DFT results

SnPbLi$_{2}$S$_{2}$Se$_{2}$ [#3] by DFT (PBEsol) => formation energy -0.77 eV atom⁻¹